Calculated properties

Task: estimate the HSE06 result for the (100) LaNbPO surface in P4/nmm, tetragonal (thickness t = 6.0 Å) (remark: doubtful: it includes the strain energy of another functional's geometry).
Answer: surface energy 1.55 J/m2

Task: estimate the PBEsol result for the (110) surface of NaFeGe2O6 in C2/c (13.1 Å film) (remark: not the ground state).
Answer: surface energy 0.56 J/m2

Q: What does r²SCAN+D3(BJ)-ATM give for the (10-10) Cu5In surface in P-62m, hexagonal (thickness t = 11.9 Å)?
A: The surface energy is 1.92 J/m2.

Task: estimate the MACE-MPA-0 (machine-learned potential) result for the (100) TaNi7As2 surface in I4/mmm, tetragonal (thickness t = 5.5 Å).
Answer: surface energy 1.65 J/m2

Q: What does EAM (force field) give for the (001) AuCu3Al2 surface in I41/amd, tetragonal (thickness t = 17.2 Å)?
A: The surface energy is 1.23 J/m2.

Task: estimate the MACE-MPA-0 (machine-learned potential) result for the (101) surface of TiNb2B2 in P4/mbm (11.5 Å film).
Answer: surface energy 3.08 J/m2

Task: estimate the r²SCAN result for the (110) IrCo2Al surface in P4/mmm, tetragonal (thickness t = 5.5 Å).
Answer: surface energy 1.93 J/m2

Q: What does r²SCAN give for the (110) Co3CuAl4 surface in P4/mmm, tetragonal (thickness t = 4.0 Å)?
A: The surface energy is 2.23 J/m2.

Q: What does r²SCAN give for the (010) TiCo2NiSi2 surface in P21/m, monoclinic (thickness t = 3.6 Å)?
A: The surface energy is 2.31 J/m2.

Task: estimate the r²SCAN result for the (100) surface of Na4GaI5 in C2/m (6.6 Å film).
Answer: surface energy 0.32 J/m2

Task: estimate the N12 result for the (001) La3Ni2Si3 surface in Cmcm, orthorhombic (thickness t = 7.6 Å) (remark: doubtful: it includes the strain energy of another functional's geometry).
Answer: surface energy 1.45 J/m2

Q: What does HSE06 give for the (110) Hf5CuZn4 surface in P4/mmm, tetragonal (thickness t = 9.2 Å) (remark: doubtful: it includes the strain energy of another functional's geometry)?
A: The surface energy is 1.91 J/m2.

Task: estimate the r²SCAN+rVV10 result for the (100) surface of CrRu3 in Imm2 (6.7 Å film) (remark: doubtful: it includes the strain energy of another functional's geometry).
Answer: surface energy 3.25 J/m2

Q: What does EAM (force field) give for the (110) surface of CoNi3Cu2 in P4mm (5.2 Å film)?
A: The surface energy is 1.77 J/m2.

Task: estimate the HSE06 result for the (110) Ti4Ru5Ga surface in P4/mmm, tetragonal (thickness t = 6.5 Å) (remark: doubtful: it includes the strain energy of another functional's geometry).
Answer: surface energy 2.91 J/m2

Q: What does HSE06 give for the (10-11) delta-phase Y4Zr3O12 surface (thickness t = 9.6 Å)?
A: The surface energy is 1.32 J/m2.

Q: What does LDA give for the (110) Sc5Ir4Ga surface in P4/mmm, tetragonal (thickness t = 4.5 Å) (remark: doubtful: it includes the strain energy of another functional's geometry)?
A: The surface energy is 1.94 J/m2.

Q: What does PET-OMat-S (machine-learned potential) give for the (100) ordered InP0.2As0.4Sb0.4 surface in I-4m2, tetragonal (thickness t = 4.4 Å)?
A: The surface energy is 0.34 J/m2.

Task: estimate the PBEsol result for the (001) Ca8PtIn2 surface in C2/m, monoclinic (thickness t = 20.2 Å).
Answer: surface energy 0.76 J/m2

Task: estimate the EAM (force field) result for the (110) MgNi2Al surface in Fm-3m, cubic (thickness t = 4.1 Å).
Answer: surface energy 0.66 J/m2

Task: estimate the r²SCAN result for the (100) MoPd3 surface in I4/mmm, tetragonal (thickness t = 7.7 Å).
Answer: surface energy 2.19 J/m2

Q: What does SevenNet-0 (machine-learned potential) give for the (10-10) Co2NiGa3 surface in P-3m1, trigonal (thickness t = 7.0 Å)?
A: The surface energy is 1.40 J/m2.

Q: What does r²SCAN give for the (010) La6Ru2Zn surface in C2/m, monoclinic (thickness t = 10.5 Å)?
A: The surface energy is 0.76 J/m2.

Task: estimate the PBEsol+U result for the (010) iron tetraphosphide surface in C2221, orthorhombic (thickness t = 10.1 Å) (remark: doubtful: it includes the strain energy of another functional's geometry).
Answer: surface energy 1.85 J/m2